1. Ba3Al2Ge3 [Pnma]: r2SCAN elastic shear modulus 24 GPa, Young's modulus 59 GPa
2. SrLa8Hf15Ir16 [P-4m2, No. 115]: PBEsol elastic shear modulus 29 GPa, Young's modulus 81 GPa
3. La4Pd5Cu2 [P2/m, No. 10]: r2SCAN elastic shear modulus 24 GPa, Young's modulus 66 GPa
4. Zr2ReFe3 [R-3m, No. 166]: r2SCAN elastic shear modulus 64 GPa, Young's modulus 170 GPa
5. Nb3Sb [Pm-3n]: PBEsol elastic shear modulus 90 GPa, Young's modulus 233 GPa
6. Lu2TiO5 [Pnma, No. 62]: r2SCAN elastic shear modulus 75 GPa, Young's modulus 195 GPa
7. LuY15Mo16O48 [Cm]: r2SCAN+U elastic shear modulus 71 GPa, Young's modulus 189 GPa
8. HgCd2SeS2 [Cmc21, No. 36]: r2SCAN+rVV10 elastic shear modulus 14 GPa, Young's modulus 40 GPa
9. Gd2MgIr2 [Immm]: r2SCAN elastic shear modulus 34 GPa, Young's modulus 93 GPa
10. Pt2GaSi2 [P63/mmc, No. 194]: r2SCAN elastic shear modulus 51 GPa, Young's modulus 139 GPa
11. Pd4Al3Ge [R3]: r2SCAN elastic shear modulus 70 GPa, Young's modulus 183 GPa
12. ZrMnPt6 [P4/mmm]: r2SCAN elastic shear modulus 94 GPa, Young's modulus 247 GPa